First-principles data

formula, case, functional, remark, result
"alpha-cristobalite SiO2 (101) surface, single silanol coverage 4.9 /nm²", "reaction O-H* + SiH3(NSi2H6) → O-SiH3* + disilazane (first ligand exchange), 1.63 nm² cell", transition-state theory on r²SCAN+rVV10, this method missed its lab check on barriers, "log10 k (s⁻¹) for barrier crossing from the adsorbed state, 300 °C 4.2; log10 k (s⁻¹) for barrier crossing from the adsorbed state, 400 °C 5.2"
clean monoclinic HfO2(-111), "reaction HfCl3* → HfCl2* + Cl* (further dissociation; following HfCl4 → HfCl3* + Cl*; the grafted Hf is bonded to two O of the surface), 1.31 nm² cell", transition-state theory on ωB97M-V//r²SCAN+rVV10, not checked against measurements, log10 of the rate coefficient in s⁻¹ for crossing the barrier from the path's starting point at 100 °C 4.2; log10 of the rate coefficient in s⁻¹ for crossing the barrier from the path's starting point at 200 °C 5.9; log10 of the rate coefficient in s⁻¹ for crossing the barrier from the path's starting point at 300 °C 7.0; log10 of the rate coefficient in s⁻¹ for crossing the barrier from the path's starting point at 400 °C 7.7
β-Si3N4(0001) surface with 6.0 NH2/nm² and 6.0 NH/nm², "reaction N-H* + AlMe2(OiPr) → N-AlMe(OiPr)* + CH4 (first ligand exchange), 1.50 nm² cell", transition-state theory on RPBE//r²SCAN+rVV10, r2SCAN+rVV10 missed its lab check on barriers, "log10 k (s⁻¹) for barrier crossing from the adsorbed state, 100 °C -1.4; log10 k (s⁻¹) for barrier crossing from the adsorbed state, 200 °C 1.6; log10 k (s⁻¹) for barrier crossing from the adsorbed state, 300 °C 3.6; log10 k (s⁻¹) for barrier crossing from the adsorbed state, 400 °C 5.0"
Si(001) 2×1 surface without co-adsorbates, "reaction BH2* → BH* + H* (decomposition of an adsorbed fragment; the group's H moves to a surface Si atom that is three or more bonds from its site, and its B atom bonds to a surface Si atom that is two bonds from its site) at neighbouring atoms of two dimers in one row (Si-BH2 and Si-H), 2.36 nm² cell", transition-state theory on HSE06-D3(BJ)//r²SCAN+rVV10, "r2SCAN+rVV10 missed its lab check on barriers; a state with two lone dangling bonds may have a lower, spin-polarized form; the reference surface isn't in its lowest form; the surface rearranged as it relaxed", log10 k (k in s⁻¹) at 400 °C 2.8; log10 k (k in s⁻¹) at 600 °C 5.2; log10 k (k in s⁻¹) at 800 °C 6.7; log10 k (k in s⁻¹) at 1000 °C 7.7
clean AlN(0001)-2×2 with Al adatoms, "reaction N2H4(g) → N2H3* + H* (dissociative adsorption; N2H3 goes to the Al rest atom and H to the Al adatom) at an adatom and the nearest rest atom (bare Al and bare Al), 1.00 nm² cell", transition-state theory on ωB97M-V//r²SCAN+rVV10, r2SCAN+rVV10 missed its lab check on barriers, "log10 k (s⁻¹) for barrier crossing from the adsorbed state, 1100 °C 10.6; log10 k (s⁻¹) for barrier crossing from the adsorbed state, 1350 °C 11.1; log10 k (s⁻¹) for barrier crossing from the adsorbed state, 1600 °C 11.4"
Si0.5Ge0.5(100)-(2×1) with its dimer atoms each bearing one H, "etch step (*Ge)(*GeH)(*Si)SiH + H2O(g) + H2O(g) → (*Ge)(*GeH)(*Si)Si(OH) + H2(g) + H2O(g) (H2O replacing H, with a second H2O as the proton's relay), at a site where one Si atom starts bonded to H at 1.49, Si at 2.36, Ge at 2.40, Ge at 2.45 Å, 1.22 nm² cell", transition-state theory on ωB97M-V//r²SCAN+rVV10 with a CCSD(T) cluster correction, r2SCAN+rVV10 missed its lab check on barriers; one random arrangement of the alloy, "log10 k (k in s⁻¹) at 25 °C, starting from the adsorbed state -13.6; log10 k (k in s⁻¹) at 250 °C, starting from the adsorbed state -3.5; log10 k (k in s⁻¹) at 600 °C, starting from the adsorbed state 1.7"
adsorbate-free Ru(0001), "reaction HfCl4 → HfCl3* + Cl* (dissociative adsorption), 1.01 nm² cell", transition-state theory on RPBE//r²SCAN+rVV10, r2SCAN+rVV10 missed its lab check on barriers, "log10 k (s⁻¹) for barrier crossing from the adsorbed state, 100 °C 11.0; log10 k (s⁻¹) for barrier crossing from the adsorbed state, 200 °C 11.3; log10 k (s⁻¹) for barrier crossing from the adsorbed state, 300 °C 11.6; log10 k (s⁻¹) for barrier crossing from the adsorbed state, 400 °C 11.7"
InP(110) surface without adsorbates, "reaction Ga(C2H5)3(g) → Ga(C2H5)2* + C2H5* (dissociative adsorption; Ga(C2H5)2 goes to the P atom and C2H5 to the In atom) at two top atoms that surface each other across a trough (bare In and bare P), 1.47 nm² cell", transition-state theory on rev-vdW-DF2//r²SCAN+rVV10, r2SCAN+rVV10 missed its lab check on barriers, "log10 k (s⁻¹) for barrier crossing from the adsorbed state, 400 °C 11.5; log10 k (s⁻¹) for barrier crossing from the adsorbed state, 550 °C 11.8; log10 k (s⁻¹) for barrier crossing from the adsorbed state, 700 °C 12.0"
clean GaSb(110), "reaction Zn (adatom) + Ga (top layer) → Zn (top layer) + Ga (adatom) (an adatom's exchange into the top layer), 1.58 nm² cell", transition-state theory on rev-vdW-DF2//r²SCAN+rVV10, not checked against measurements, log10 k (k in s⁻¹) at 400 °C 6.9; log10 k (k in s⁻¹) at 550 °C 7.9; log10 k (k in s⁻¹) at 700 °C 8.7
amorphous InGaZnO4 surface bearing 6.9 OH groups per nm², "reaction O-H* + O-SiCl3* → (O)2SiCl2* + HCl (later ligand exchange; following O-H* + SiCl4 → O-SiCl3* + HCl; the grafted Si is bonded to one O of the surface), 1.16 nm² cell", transition-state theory on HSE06-D3(BJ)//r²SCAN+rVV10, r2SCAN+rVV10 missed its lab check on barriers; may be largely strain; one patch of a glass that a learned potential made, log10 k (k in s⁻¹) at 100 °C 3.7; log10 k (k in s⁻¹) at 200 °C 5.2; log10 k (k in s⁻¹) at 300 °C 6.2; log10 k (k in s⁻¹) at 400 °C 6.9
surface site with coordination number 5 on α-AlF3(01-12), "ligand transfer F* + HCOOH → HCOO* + HF, which hands HCOO to a top Al atom (originally bonded to 5 F), 1.92 nm² cell", transition-state theory on ωB97M-V//r²SCAN+rVV10, r2SCAN+rVV10 missed its lab check on barriers; a lower path may exist, "log10 k (k in s⁻¹) at 150 °C, starting from the adsorbed state -7.5; log10 k (k in s⁻¹) at 250 °C, starting from the adsorbed state -3.7; log10 k (k in s⁻¹) at 350 °C, starting from the adsorbed state -1.1"
"bilayer-stepped 4H-SiC(000-1), otherwise H-saturated", "reaction Cl* + H* → HCl(g) (recombinative desorption) at an atom of a step's edge and the lower terrace's nearest (Si-Cl and C-H), 2.62 nm² cell", transition-state theory on RPBE//r²SCAN+rVV10, r2SCAN+rVV10 missed its lab check on barriers; the products lie above the transition state; the saddle may be that of another motion, log10 k (k in s⁻¹) at 1100 °C 1.9; log10 k (k in s⁻¹) at 1350 °C 4.0; log10 k (k in s⁻¹) at 1600 °C 5.5
H-terminated Ge(100)-(2×1) with one H per dimer atom, "reaction Ge-H* + BCl3 → Ge-BCl2* + HCl (ligand exchange on a hydrogen-ended surface), 1.28 nm² cell", transition-state theory on r²SCAN+rVV10, not checked against measurements, "log10 k (s⁻¹) for barrier crossing from the adsorbed state, 300 °C 1.8; log10 k (s⁻¹) for barrier crossing from the adsorbed state, 400 °C 3.5"
Cl-passivated Si0.75Ge0.25(001)-(2×1) strained to the Si lattice constant (−1.0%), "reaction SiCl2(g) + Cl* → SiCl3* (insertion in a surface bond) at a surface Si atom, 2.36 nm² cell", transition-state theory on HSE06-D3(BJ)//r²SCAN+rVV10, not checked against measurements; one random arrangement of the alloy, "log10 k (s⁻¹) for barrier crossing from the adsorbed state, 800 °C 10.1; log10 k (s⁻¹) for barrier crossing from the adsorbed state, 1000 °C 10.3"
Rh(111) with 1.0 Cl/nm² on the terrace, "etch step *Rh + *Cl → RhCl(g) (the Rh is an adatom, and takes Cl from the terrace), 0.99 nm² cell", transition-state theory on r²SCAN+rVV10, not checked against measurements; its electronic state is in doubt; r2SCAN+rVV10's magnetism here may be an artefact; the products lie above the transition state, log10 k for crossing the barrier at 25 °C (k in s⁻¹) 8.5; log10 k for crossing the barrier at 250 °C (k in s⁻¹) 10.5; log10 k for crossing the barrier at 600 °C (k in s⁻¹) 11.5